First-principles data

We ran PET-OMat-S (machine-learned potential) on beta1-Cu3Al (Fm-3m) (+1.5% uniaxial strain along [111]) and found that its cell volume per atom is 12.5 A^3/atom. When GeTe2 (P21/c) (external pressure of 1.5 GPa) is calculated with rVV10, the cell volume per atom is 31.2 A^3/atom. When Ti4CdC2P (P-6m2) is calculated with HSE06, the cell volume per atom is 13.6 A^3/atom. We ran LDA on Cd2SnZn2Te5 (Imm2) and found that its cell volume per atom is 32.6 A^3/atom.